Calculated properties

According to r2SCAN, MgCd2Y3Cu3 (Amm2) has a mean separation ⟨d⟩ between cadmium and its 12 closest neighbors of 3.086 angstrom.
According to r2SCAN, Zr8Zn2CdInC4 (Imm2) has a mean separation ⟨d⟩ between cadmium and its 12 closest neighbors of 3.263 angstrom.
At the r2SCAN level, Mg2CdY3Au2Ag (Amm2) shows a mean separation ⟨d⟩ between cadmium and its 12 closest neighbors of 3.183 angstrom.
At the PBEsol level, MnNiZn3Cd3 (Amm2) shows a mean separation ⟨d⟩ between cadmium and its 12 closest neighbors of 2.799 angstrom.